Computed values

We ran PET-OMAD-S+D3(BJ) (machine-learned potential) on a free-standing 2D crystal of ZIS (space group P63mc) (number of layers: 2) and found that its energy of cleavage is 0.77 J/m². When the (110) surface of In8Sn3 (space group C2/m) (13.0 Å film) is calculated with r²SCAN+D3(BJ)-ATM (remark: doubtful: it includes the strain energy of another functional's geometry), the surface energy per unit area is 0.49 J/m². We ran LDA on cubic Ca3PCl3 and found that its bulk modulus K is 50 GPa. When Mg4Pd9AuP4 (space group Cm) (close pair) is calculated with r²SCAN+D3(BJ)-ATM+SOC (remark: doubtful: it includes the strain energy of another functional's geometry), the defect–defect interaction energy (negative if attractive) is 0.772 eV.